PBEsol gives CdZnSSe (P3m1) a formation energy from the elements of -0.6 eV atom⁻¹.

LDA predicts that Y₄Se₃S (Pm3̄m) has a formation energy from the elements of -2.0 eV atom⁻¹.

PBEsol predicts that SnSiO₃ (R3̄) has a formation energy from the elements of -2.3 eV atom⁻¹.

r2SCAN gives TiW2 (P-3m1) a formation energy from the elements of -0.1 eV atom⁻¹.

r2SCAN predicts that LiInO₂ (I4₁/amd) has a formation energy from the elements of -2.0 eV atom⁻¹.

PBEsol predicts that BaAlGeH (P3m1) has a formation energy from the elements of -0.6 eV atom⁻¹.

MACE-MPA-0 (machine-learned potential) gives CuAl2-type CuIn2 (I4/mcm) a formation energy from the elements of 0.0 eV atom⁻¹.

PBE gives WRu2Ag (Fm-3m) a formation energy from the elements of 0.4 eV atom⁻¹.